Simulation summary

DFT-r2SCAN gives a vacancy on the aluminum sublattice (VAl) in α-aluminum oxide (defect charge of -3) a Bader charge of Al (one atom 0.0 Å from the defect's centre) of 2.51 e, a Bader charge of O (mean over 6 atoms 1.9 Å from the defect's centre) of -1.67 e, a Bader charge of Al (one atom 3.5 Å from the defect's centre) of 2.51 e, a Bader charge of O (mean over 6 atoms 3.7 Å from the defect's centre) of -1.65 e and a Bader charge of Al (mean over 2 atoms 4.4 Å from the defect's centre) of 2.51 e.